First-principles data

Formula & Space group & Case & Theory & Remark & Result \\
\hline
substrate-free Hf$_{0.5}$Zr$_{0.5}$O$_{2}$ film 6 cation layers thick, cut parallel to the (010) plane of the monoclinic P21/c crystal & - & Hf and Zr in alternate planes, at +1.5% biaxial strain, bare & HSE06 on r2SCAN+rVV10 geometries & not checked against measurements & surface energy (mean of both faces, relative to the equally strained crystal) 1.45 J/m2; energy relative to the bulk monoclinic (P21/c) phase without strain 419.3 meV per cation; energy of the equally strained crystal that it was cut from relative to the bulk monoclinic (P21/c) phase without strain 5.5 meV per cation; magnitude of the difference between its faces' vacuum levels 0.01 eV \\
the reaction Al(CH3CH(CH2)CH3)Cl2* → Al(CH3CH(CH2)CH3)Cl* + Cl* on Al-terminated Al3Ta(110) & - & - & harmonic transition-state theory on r2SCAN+rVV10//rev-vdW-DF2 & the same calculation in rev-vdW-DF2 missed its lab check on barriers & log10 of the forward rate constant in s⁻¹ (200 °C) 6.8; log10 of the forward rate constant in s⁻¹ (300 °C) 7.9; log10 of the forward rate constant in s⁻¹ (400 °C) 8.7; log10 of the backward rate constant in s⁻¹ (300 °C, per site at unit coverages) 11.8; log10 of the reaction probability per collision from the gas (300 °C) 0.0 \\
CF$_{2}$ on a fluorinated monoclinic HfO$_{2}$(001) slab with 7.6 F in bridging sites per nm² & - & coverage 0.95 per nm², intact & HSE06-D3//r2SCAN+rVV10 & not checked against measurements; one of several forms of this termination; the surface is metastable, as it has a lower form; at best metastable, as a reacted form is lower in r2SCAN+rVV10 & adsorption energy (negative if bound) -1.28 eV \\
Cu substituting for Co at the coincidence interface of Si-terminated CoSi2(111) with N-terminated WC-type TaN(0001) & - & substituting for Co 1.0 Å from the interface plane, one solute atom per 0.86 nm², matched at 7:12 surface cells, rotated by 10.9°, TaN strained by -2.2% and -2.2% & r²SCAN & not checked against measurements; an idealized interface, with no sites tried inside the TaN; a lower structure may exist; the clean interface may be only metastable & segregation energy from a substitutional site in bulk CoSi2 (negative if bound) -0.10 eV \\
Sc(CH3CH(CH2)CH3)Cp2 adsorbed on Al/Sc-terminated Al3Sc(111) & - & - & rev-vdW-DF2 & a pose with a barely broken bond is lower; some starts fell apart, so it may be short-lived & shortest bond from adsorbate Sc to surface Al 3.24 Å; shortest bond from adsorbate Sc to surface Sc 3.70 Å; shortest bond from adsorbate C to surface Al 2.10 Å; shortest bond from adsorbate H to surface Sc 2.21 Å; shortest bond from adsorbate C to surface Sc 2.82 Å; longest Sc-C bond length within the adsorbate 2.78 Å \\
amorphous SiBCN with 8% H (modelled as Si28B24N54C8H10) & - & reaction B-N + H2O → B-OH + H-N of one molecule with one B-N bond, at one 1.43 Å bond picked as typical, with the attacked B bonded to 3 N, and the leaving N to 3 B at angles of 111° and 123° to the bond & PBE0-D3(BJ) on r2SCAN+rVV10 geometries & barely checked against measurements; the glass is a bond-switching model; this glass's gap and easiest reactions may be those of defects; probably about 0.2 eV too low, to judge by coupled cluster on molecules; the attacked bond doesn't fully break & transition-state energy (relative to the free gas and the empty glass) 0.96 eV; activation barrier (from the molecule's lowest state beside the bond) 1.60 eV \\
SiOCH, modeled as methylated amorphous SiO$_{2}$ with 2.8 Si-CH$_{3}$ and 1.4 OH per nm² & - & octylphosphonic acid adsorbed, 2.90 nm² cell & r2SCAN+rVV10 & one patch of a glass that a learned potential made; the slab may have a lower form & change in the cell's dipole moment on adsorption (positive if its positive end points outward) -0.15 e Å; zero-point correction to the adsorption energy 0.08 eV; harmonic entropy of adsorption (250 °C, 1 bar) -246 J/(mol K) \\
Cl-terminated Si(001)-(2×1) & - & band of the Si-Cl stretch of Cl bonded to Si (one mode per cell) at the reacting site before the step SiCl2(g) + Cl* → SiCl3* (at a surface Si atom), 2.4 nm² cell & rev-vdW-DF2 & - & mean length of the stretching bonds 2.074 Å \\
amorphous multicomponent oxide with In, Ga and Zn cations in a mole ratio of 5:1:3 & - & In atom (bonded to 5 O; 3.36 Å from the defect) at an O vacancy holding two H (charge 0; as two H on metals; the missing O was bonded to 3 In and 1 Zn; nearest metals In at 1.9 Å, In at 2.5 Å, In at 2.5 Å, Zn at 2.6 Å and In at 3.6 Å) & LAK on r2SCAN geometries & such values missed their lab check, which had only other elements; a learned potential made the glass & quadrupole coupling C_Q of ¹¹⁵In 362 MHz \\
zinc-blende InSb & F-43m, #216 & Mg interstitial & r2SCAN+rVV10 with HSE06 band edges & a lower state may be missing; this method missed its lab check & highest stable charge 2 e; lowest stable charge 0.00 e \\
clean W(110) single-crystal surface & - & ordered monolayer of the phosphonic acid C8H19O3P (R-PO(OH)2 → RPO3H* + ½ H2, R = octyl), 4.04 molecules per nm², 2 per cell & r2SCAN+rVV10 on rev-vdW-DF2 geometries & not checked against measurements & reaction energy per molecule (from the uncoated surface and the gas, negative if favourable) -3.52 eV; work function of the uncoated surface 5.02 eV \\
gaseous SiH2(NHtBu)⁺ & - & singlet, cation of: (tert-butylamido)dihydridosilicon & ωB97X-D3(BJ) & - & Si-H distance (center to ligand) 1.464 Å; Si-N distance 1.633 Å; H-Si-H angle 122 degrees; smallest H-Si-N angle 116 degrees; largest H-Si-N angle 122 degrees \\
clean TiN(100) surface & - & N atom (in C6H18HfN3; bonded to 2 C and Hf, and to Ti of the surface; one of 2 alike) of the adsorbed product of the step Hf(NMe2)4 → Hf(NMe2)3* + NMe2*, coverage 0.86 per nm² & RPBE ΔSCF on r2SCAN+rVV10 geometries & its lab check passed, but had no case like this; the program warned about the relaxation's electronic state; the product may have lower forms; the hole is probably overscreened in this small cell & core-level N 1s binding energy (from the Fermi level, calibrated to one measured line) 399.28 eV; core-level N 1s binding-energy shift (relative to the substrate's own line) 2.06 eV \\
Al & Fm-3m, #225 & cleavage fracture on a (111) plane decorated with Ag_Al substitutional defects, 3.63 Ag per nm² or 1 per 4 primitive cells of the plane, neutral cell, cut between atomic planes 2.30 Å apart & r²SCAN & this method missed its lab check & change in the relaxed work of separation per Ag atom (its segregation energy from the crystal to the new surface, negative if it embrittles) -0.32 eV; relative change in the relaxed work of separation (from the pure crystal's) -9.7 % \\
gaseous AlMe(NHMe) & - & name: methyl(methylamido)aluminium & CCSD(T)//ωB97X-D3(BJ) & not checked against measurements & vertical ionization energy 7.18 eV; adiabatic ionization energy 6.34 eV; vertical electron affinity 0.69 eV; adiabatic electron affinity 1.03 eV; anion vertical detachment energy 1.27 eV \\
the first intermediate in the aqueous cleavage of the Si-Ge bond of SiH2(GeH3)-GeH3 (a cluster model of SiGe) by water & - & 3 further explicit waters, in pure water, associative path; at this point: adduct & B3LYP-D4/C-PCM & - & Si-Ge distance (bond to the leaving group) 2.394 Å; Si-O distance (new bond) 1.850 Å; angle between the new bond and the bond to the leaving group 93 degrees \\